Calculated properties

Compound; Space group; System; Method; Remark; Result
Hg₀.₉₃₃Ti₀.₀₆₇Se; No. 216; random alloy; r2SCAN+rVV10; -; "enthalpy of mixing -6.5 meV per atom; interaction parameter Ω -0.207 eV per shared site; net magnetic spin moment μ_spin 0.05 μB/atom; ρ_calc 7.75 g cm⁻³; departure of the cell volume from Vegard's law (positive if larger) 0.4 %"
Sr₃FeRhO₇; No. 107; (1 0 3) surface plane, top layer FeO, then Sr; r²SCAN; -; work function φ 4.50 eV
Rb₄Th₂(P₂Se₆)₃; No. 2; N-on-Se substitution (N_Se), 2i, frac. coords. 0.11 0.27 0.83, growth conditions minimizing the defect's E_form; r2SCAN+rVV10 with HSE06 band edges; -; "formation energy in the +1 charge state with the Fermi level at the valence band maximum 1.74 eV; formation energy in the 0 charge state with the Fermi level at the valence band maximum 1.82 eV; formation energy in the -1 charge state with the Fermi level at the valence band maximum 2.49 eV"
monoclinic ZrO₂; No. 14; Sc–Ti complex (Sc_Zr–Ti_Zr); PBE0; -; "acceptor level (0/1−) above Ev 0.95 eV; double acceptor level (1−/2−) above Ev 4.35 eV"
alphaII-VO(PO₄); -; Mo-on-vanadium substitution (Mo_V); r2SCAN+rVV10 with HSE06 band edges; further charges may be stable; free-to-bound emission linewidth at 300 K (hole capture in charge state 0) 0.65 eV
FePdCl₅; No. 15; -; r2SCAN+U+rVV10; -; "calculated bandgap in the monolayer limit 1.50 eV; calculated smallest direct gap of the isolated layer 1.58 eV"
Sc2Te3; Fddd; Sc migration by the vacancy mechanism, charge: 3, path: the easiest; r2SCAN+rVV10 on a learned potential's paths; -; diffusion energy barrier 1.26 eV
NaZnP; P4/nmm; interstitial Zn, in the growth that favours it most; r2SCAN with HSE06 band edges; further charges may be stable; "formation energy in the +2 charge state with the Fermi level at the valence band maximum 1.49 eV; formation energy in the +1 charge state with the Fermi level at the valence band maximum 2.11 eV; formation energy in the 0 charge state with the Fermi level at the valence band maximum 3.03 eV; formation energy in the -1 charge state with the Fermi level at the valence band maximum 4.81 eV; formation energy in the -2 charge state with the Fermi level at the valence band maximum 6.46 eV"
Zr5Ga4; P63/mcm; Ga and Zr on each other's sites, charge: 0; r²SCAN; -; ΔE for site exchange of a nearby atom pair 1.91 eV
spinel ZnGa₂O₄; -; Zn vacancy diffusion, ion charge: 2, path: the easiest; r2SCAN on a learned potential's paths; -; diffusion energy barrier 0.67 eV
PrOBr; No. 129; missing O atom (v_O); HSE06; "further charges may be stable; 4f levels left out"; "double donor level (2+/1+) above Ev 2.61 eV; double donor level (2+/1+) below Ec 2.91 eV; donor level (1+/0) above Ev 3.57 eV; donor level (1+/0) below Ec 1.96 eV"
Co₂Ni₃Cu; No. 123; (1 0 0) surface plane, top layer a half-occupied layer of Co₂Cu, then 3 Ni; r²SCAN; -; "outward relaxation of surface Co atoms relative to the slab center -0.17 Å; outward relaxation of surface Cu atoms relative to the slab center -0.03 Å"